AcNa2KI6 (R3)
functional: r²SCAN+rVV10
centroid of the occupied I 5p PDOS (E_VBM = 0): -0.83 eV

NaBiMnCl6 (P-31c)
functional: r²SCAN+U+rVV10
centroid of the occupied Cl 3p PDOS (E_VBM = 0): -2.00 eV

CuBiS3 (Pnma)
functional: r2SCAN
centroid of the occupied S 3p PDOS (E_VBM = 0): -4.35 eV

Ce5C2Cl9 (P-1)
functional: r²SCAN+U
centroid of the occupied Cl 3p PDOS (E_VBM = 0): -4.40 eV

TlRb2Sb (P21/m)
functional: r²SCAN+rVV10
centroid of the occupied Sb 5s PDOS (E_VBM = 0): -8.03 eV
per-atom electron population of the occupied Sb(5p) states: 4.1
centroid of the occupied Sb 5p PDOS (E_VBM = 0): -1.00 eV

Tl2Pb3ThTe6 (C2/m)
functional: r²SCAN+rVV10
centroid of the occupied Te 5p PDOS (E_VBM = 0): -2.10 eV

LaHSe (P63/mmc)
functional: r2SCAN
centroid of the occupied Se 4p PDOS (E_VBM = 0): -1.34 eV

KScTeSe (R3m)
functional: r²SCAN+rVV10
centroid of the occupied Te 5p PDOS (E_VBM = 0): -2.00 eV
per-atom electron population of the occupied Se(4p) states: 5.0
centroid of the occupied Se 4p PDOS (E_VBM = 0): -2.65 eV

PuKCsBr6 (Cc)
functional: r²SCAN+U
centroid of the occupied Pu 5f PDOS (E_VBM = 0): -1.67 eV
per-atom electron population of the occupied Br(4p) states: 5.4
centroid of the occupied Br 4p PDOS (E_VBM = 0): -1.16 eV

Ag2CaGeSe4 (Pmn21)
functional: r²SCAN+rVV10
centroid of the occupied Se 4p PDOS (E_VBM = 0): -2.50 eV

PuCu2Li2S4 (C2/m)
functional: r2SCAN
centroid of the occupied S 3p PDOS (E_VBM = 0): -3.21 eV

Na3Sc2SbTe6 (C2/m)
functional: r²SCAN+rVV10
centroid of the occupied Te 5s PDOS (E_VBM = 0): -10.56 eV
per-atom electron population of the occupied Te(5p) states: 4.8
centroid of the occupied Te 5p PDOS (E_VBM = 0): -2.02 eV